DFT results

Compound	Symmetry	Theory	Remark	Highest zone-center phonon [cm-1]
NaScF4	P4/nbm	DFT (PBEsol)	without LO-TO splitting	513
YB3O6	C2/c	r2SCAN+rVV10	without LO-TO splitting	1457
herzenbergite (SnS)	-	r2SCAN+rVV10	without LO-TO splitting	292
KNb3O8	Cmcm	DFT (r2SCAN)	without LO-TO splitting	993